First-principles data

Formula; Symmetry; System; Functional; Remark; Result
HfSnS4; P21/m; -; SevenNet-0+D3(BJ) (machine-learned potential); -; K_0 39 GPa
MnSe2O5; C2/c; (001) slab, 10.2 Å film; PBEsol; -; magnetic moment per atom 0.62 μB per atom
FeNi2; P-62m; neutral H interstitial, 27-atom cell; HSE06; doubtful: the cells may be in different spin or electronic states, so their differences needn't come from the stated change; "N(E) within ~0.4 eV of E_F 0.276 states/eV per atom; spin polarisation in the vicinity of the Fermi level -18.30 %; net magnetic moment of the simulation cell (spin only) 41.9 μB; largest single-site spin moment (m_max) 3.309 μB"
Cu7IrAl8O16; P2/m; far pair; r2SCAN+D3(BJ)-ATM; -; "net magnetic moment of the simulation cell (spin only) 4 μB; largest single-site spin moment (m_max) 0.859 μB"
Nb4Pt; Fmmm; -; PBEsol; -; lowest ω_opt(Γ) (< 0 if imaginary) 48.42 cm^-1
VHfTaC3; P3m1; Vac_Hf^{×} (site 1 of 2), 48-atom cell, from the pure elements; TM; doubtful: it includes the strain energy of another functional's geometry; formation energy 6.79 eV
SrMg7Al5; Cm; V_Mg^{×} (next to 5 Al, 8 Mg and 1 Sr), 26-atom cell, from the pure elements; MACE-MPA-0 (machine-learned potential); -; formation energy 0.90 eV
MgMnGe; -; slab model of the (100) surface, about 8 Å thick, with Ga for the outermost Mg; r²SCAN; -; "N(E) within ~0.2 eV of E_F 0.555 states/eV per atom; spin polarisation in the vicinity of the Fermi level -9.76 %; largest single-site spin moment (m_max) 3.557 μB"
Cs5KBi2; P-6m2; -; AM05; -; computed energy gap between occupied and unoccupied states 0.000 eV
Sr2Zn4InAl3; P-4m2; Al_i^{×}, 30-atom cell, from the pure elements; HSE06; doubtful: it includes the strain energy of another functional's geometry; formation energy 1.44 eV
ScFe5; P6/mmm; -; PBEsol; -; "N(E) within ~0.4 eV of E_F 0.983 states/eV per atom; spin polarisation in the vicinity of the Fermi level -0.05 %; largest single-site spin moment (m_max) 1.895 μB"
Sc5Fe2Cu; Fmmm; Au_Cu, 1 in 4; PBEsol; -; N(E) within ~0.4 eV of E_F 1.104 states/eV per atom
scheelite-type CaMoO4; I4_1/a; vanadium substitutional on molybdenum, 1 in 8; PBEsol; -; "net magnetic moment of the simulation cell (spin only) 1 μB; largest single-site spin moment (m_max) 0.148 μB"
Pd3Au2Al; Cmmm; -; PBEsol; -; N(E) within ~0.4 eV of E_F 0.303 states/eV per atom
Ba8AgAs5; I-4; -; SevenNet-l3i5 (machine-learned potential); -; formation energy -1.03 eV per atom
Pt2Pd5Al; Pbam; neutral Al vacancy, 32-atom cell; PBEsol; -; N(E) within ~0.4 eV of E_F 1.131 states/eV per atom